Computed values

| compound | symmetry | system | method | remark | result |
|---|---|---|---|---|---|
| trisilylamine adsorbed on amorphous SiO2 with 4.1 OH per nm² | - | undissociated, 0.69 molecules/nm² | RPBE-D3//r2SCAN+rVV10 | the same calculation in r2SCAN+rVV10 missed its lab check; one small patch, and a learned potential made the glass; the surface is metastable, as it has a lower form | adsorption energy (negative if bound) -0.66 eV |
| low-density a-InGaZnO4 (ρ = 4.75 g/cm³) | - | Ga atom (bonded to 4 O; 3.12 Å from the defect) at an O vacancy holding one H (charge -1; as H on metal; the missing O was bonded to 2 In and 1 Ga; nearest metals Ga at 1.9 Å, In at 2.0 Å, In at 2.2 Å, Zn at 3.3 Å and Zn at 3.4 Å) | DFT (r2SCAN) | such values missed their lab check; a learned potential made the glass; the structure isn't a minimum in HSE06; metals trap two of the electrons, and in HSE06 such forms are almost never as stable as charge +1 | quadrupole coupling C_Q of ⁷¹Ga -12.6 MHz; field-gradient asymmetry η 0.60 |
| Cu_n (n = 6) on a fluorinated α-Al2O3(0001) slab with 15.3 bridging F per nm² | - | most stable of the structures adsorbed flat | r2SCAN+rVV10 | - | shortest Cu-Cu distance within the cluster 2.30 Å; shortest distance to a surface F atom 3.06 Å; net Bader charge on the cluster 0.11 e; net Hirshfeld spin moment on the cluster 0.0 μB; adhesion energy against the free cluster frozen in this shape (positive if bound) 0.58 eV |
| amorphous In-Zn-O with In:Zn = 5:1 | - | In atom (with a share of the trapped electrons; neighbours O at 2.05, 2.24, 2.27 and 2.31 Å; nearest metal In at 3.12 Å; 1.84 Å from the defect) at an O vacancy (charge 0; the missing O was bonded to 3 In and 1 Zn; nearest metals In at 1.8 Å, Zn at 2.4 Å, In at 2.6 Å, In at 2.7 Å and In at 3.0 Å) | LAK ΔSCF on r2SCAN geometries | not checked against measurements; a learned potential made the glass; it may ionize in a larger cell | core-level In 3d binding-energy shift (relative to its element's mean in the defect-free film) -0.52 eV |
| initially clean monoclinic HfO2(-111) with 5.3 HCl per nm² adsorbed | - | periodic surface cell, 1.31 nm² in area | RPBE//r2SCAN+rVV10 | a rebuilt layer, which a real surface needn't reach | shift of the vacuum level from the unmodified surface (against the potential deep in the slab) 0.71 eV |
| reactant complex of the gas-phase reaction HfCpCl3 + Si(NH2)4 → Hf(NH2)Cl3 + Si(NH2)3(cyclo[CHCHCHCHCH]) | - | singlet; second reactant: a molecular model of an amino group; surface modeled: silicon nitride | ωB97X-D3(BJ) | - | entropy at 298 K and 1 bar relative to the separated reactants -209.0 J/(mol K); Hf-N distance (additional bond between the two reactants) 2.40 Å; Hf-N Mayer bond order (additional bond between the two reactants) 0.48; Cl-Si distance (additional bond between the two reactants) 2.92 Å; Cl-Si Mayer bond order (additional bond between the two reactants) 0.18; total Hirshfeld charge on the first reactant's atoms -0.34 e |
| amorphous Si3N4 with 4.3 NH2 and 4.3 NH per nm² | - | reaction Mo(MeCp)(CO)2(NO) → Mo(MeCp)(CO)(NO)* + CO (Mo(MeCp)(CO)2(NO) = dicarbonyl(methylcyclopentadienyl)(nitrosyl)molybdenum) at a full inhibitor layer of acetylacetone (enol) (bound by Hacac + NH2* → C5H7O2* + NH3; 3.4 per nm²), less one molecule per cell,, 1.16 nm² cell, gas at 10 Pa | transition-state theory on HSE06-D3(BJ)//r2SCAN+rVV10 | not checked against measurements; an unconfirmed saddle; its edge-sharing tetrahedra may be unusually reactive; one patch of a glass that a learned potential made; the slab has a lower form; with estimated vibrations | log10 of the net rate per site in s⁻¹, ignoring competing reactions (150 °C) -23.6; log10 of the net rate per site in s⁻¹, ignoring competing reactions (250 °C) -19.4; log10 of the net rate per site in s⁻¹, ignoring competing reactions (350 °C) -16.5 |
| gaseous SnCl(NH2)2 | - | name: diamidochlorotin | ωB97M-V//ωB97X-D3(BJ) | not checked against measurements | vertical ionization energy 8.20 eV; adiabatic ionization energy 7.27 eV; vertical electron affinity 1.92 eV; adiabatic electron affinity 2.78 eV; anion vertical detachment energy 3.53 eV |
| wurtzite GaN with Sc on 8.33% of the cation sites | - | (0001) film at -1% biaxial strain, one quasi-random Ga44Sc4N48 cell | DFT (LDA) | not checked against measurements | lattice constant a 3.148 Å; lattice constant c 5.184 Å |
| amorphous La2O3 | - | one H2O molecule, at one cell's lowest site, centred 2.45 Å from the nearest atom of the undisturbed glass, closest contact H to O 1.51 Å, at rest | r2SCAN+rVV10 | a learned potential made the glass; bonds of the glass change; for the intact gas, which may also react with the glass; the energy may include a settling of the glass | harmonic wavenumber of the guest with the glass held still (highest mode) 2690 cm-1; harmonic wavenumber of the guest with the glass held still (2nd highest mode) 2380 cm-1; harmonic wavenumber of the guest with the glass held still (3rd highest mode) 1600 cm-1; harmonic wavenumber of the guest with the glass held still (4th highest mode) 1340 cm-1; harmonic wavenumber of the guest with the glass held still (5th highest mode) 1000 cm-1; harmonic wavenumber of the guest with the glass held still (6th highest mode) 880 cm-1 |
| rutile MgF2 | - | substitutional S on the F site (SF) | G0W0 from r2SCAN + r2SCAN relaxation energies | an unsure finite-size correction; a charge may not be stable; the host's gap may be too narrow; not converged with the cell's size; not checked against measurements | transition level above valence band (+2/+1) 4.41 eV |
| bond-breaking step that turns adsorbed CH2NH into adsorbed CH2N plus hydrogen adatom on Al/Co-terminated CoAl(110) | - | - | rev-vdW-DF2 | - | N-H distance in the transition state (breaking bond) 1.39 Å; magnitude of the transition state's imaginary frequency (rigid slab) 999 cm-1; net Bader charge on the adsorbate in the transition state -0.89 e; zero-point correction to the forward barrier -0.12 eV |
| aqueous [Al(C3H5O3)(H2O)4]²⁺ | - | octahedral, singlet, ligand bound by 1 alcohol OH and 1 carboxyl O, protonated at coordinated alcohol O; ligand, in any protonation state: L-lactate | B3LYP-D4/C-PCM with no outer waters | - | O-H bond length of the most positive H 0.973 Å; zero-point energy 491.2 kJ/mol; coordination number of Al 6 |
| reaction Rh(MeCp)* + O* → Rh* + cyclo[C(CH3)(O)CHCHCHCH]* on Rh(111) | - | - | harmonic transition-state theory on RPBE//rev-vdW-DF2 | the saddle is only one stage's, and another may be higher; a much lower path may exist; DFT didn't follow the whole path | log10 of the forward rate constant in s⁻¹ (200 °C, per site at unit coverages) -14.9; log10 of the forward rate constant in s⁻¹ (300 °C, per site at unit coverages) -10.1; log10 of the forward rate constant in s⁻¹ (400 °C, per site at unit coverages) -6.8; log10 of the backward rate constant in s⁻¹ (300 °C, per site at unit coverages) 5.7 |
| alpha-GeTe | R3m | I on Te's site, in the growth that favours it most, with chemical potentials relative to the elements of -1.06 eV for I and -0.08 eV for Te | r2SCAN+rVV10 with HSE06 band edges | not checked against measurements | formation energy with Fermi level at valence band top (charge +1) 1.17 eV; formation energy with Fermi level in mid gap 1.53 eV |
| ZrO2:(Zn,W) in the polar Pca2₁ phase, on 3.12% and 3.12% of cation sites respectively | - | relaxed lattice parameters and positions (zero stress), one Zr30ZnWO64 SQS, no configurational averaging | DFT (PBEsol) | - | mean static permittivity (at fixed strain) 27.5; static permittivity along the long axis a (at fixed strain) 23.4; static permittivity along b (at fixed strain) 30.1; static permittivity along the polar axis c (at fixed strain) 29.1 |
| rutile-type TiO2 with 2 substitutional Al on the Ti sublattice and 1 vacancy on the O sublattice per 16-formula-unit cell | - | lowest arrangement found, (100) film at 0% biaxial strain, space group Fmm2, the ideal rutile cell's axes | r2SCAN+rVV10 | this method missed its lab check; functionals give different space groups; the cell is polar, so this may be a frozen ferroelectric's response; r2SCAN+rVV10 missed a lab check of how strain shifts anatase's soft mode; undoped rutile TiO2 comes out much too soft | soft-mode frequency along a 80 cm-1; soft-mode frequency along b 80 cm-1; soft-mode frequency along c 34 cm-1; soft-mode share of the ionic permittivity along a 0.47; soft-mode share of the ionic permittivity along b 0.47; soft-mode share of the ionic permittivity along c 0.84 |
| clean Mo(110) | - | reaction MoOCl4 → MoOCl3* + Cl* at a full inhibitor layer of acetylacetone (enol) (bound by Hacac → C5H7O2* + ½ H2; 3.3 per nm²), 1.54 nm² of surface per supercell | rev-vdW-DF2//r2SCAN+rVV10 | not checked against measurements; an unconfirmed saddle; the adsorbed precursor is ionized, so this holds only at about one per cell | activation barrier (from the adsorbed state) 1.08 eV |
| gas-phase dissociation RhCp(CO)(PH3) → Rh(CO)(PH3) + Cp | - | - | r2SCAN-D4//ωB97X-D3(BJ) | not checked against measurements | bond dissociation energy at 0 K 3.66 eV |
| bimolecular gas-phase addition step CH4 + MoO2Cl2 → Mo(CH3O)(OH)Cl2 | - | - | ωB97X-D3(BJ) | - | reaction entropy at 298 K and 1 bar -99.8 J/(mol K); zero-point contribution to the reaction enthalpy 9.5 kJ/mol |
| splitting of cyclo[CH2CH2CH2CH2CHCH] into cyclo[CH2CH2CH2CHCHCH] and atomic hydrogen on silicon-terminated tetragonal MoSi2(112) (all species adsorbed) | - | - | optB88-vdW//rev-vdW-DF2 | not checked against measurements | reaction energy (each species adsorbed separately) -0.17 eV |
| aqueous cleavage of the Si-O bond of Si(OSiH3)2(CH3)-OSiH3 (a cluster model of a low-k organosilicate) by HF with acetic acid | - | 3 extra explicit H2O, [preassociated etchant] = 1 M, associative mechanism | PBE0-D3(BJ)/SMD//B3LYP-D4 | this method missed its lab check | Gibbs energy barrier at 25 °C (largest rise from the reactants or any minimum reached first) 76.7 kJ/mol; log10 of the Eyring rate per bond in s⁻¹ (25 °C, 1 mol/L of preassociated etchant) -0.6 |
| SiCl2N(CH3)2* on Si-terminated CoSi2(111) | - | - | r2SCAN+rVV10//rev-vdW-DF2 | the same calculation in rev-vdW-DF2 missed its lab check | formation energy (against CH4(g), NH3(g), SiH4(g), HCl(g) and H2(g)) -1.95 eV |
| gaseous bis(tert-butyl)tellurium (Te(tBu)2) | - | Te atom (bonded to 2 C), isolated molecule | r2SCAN ΔSCF on r2SCAN+rVV10 geometries | its lab check passed, but lacked some of these elements; its calibration, in a metal, may not carry over | core-level Te 3d5/2 binding energy (from the vacuum level, calibrated to one measured line) 578.71 eV |